Simulation summary

Q: What does PBE give for Gd6S11 (space group Pm, monoclinic)?
A: The maximum atomic magnetic moment μ_max is 6.90 μB, the μ_0M_s is 0.00 T and the energy of the lowest non-ferromagnetic order relative to the ferromagnetic state is -2.7 meV per magnetic atom.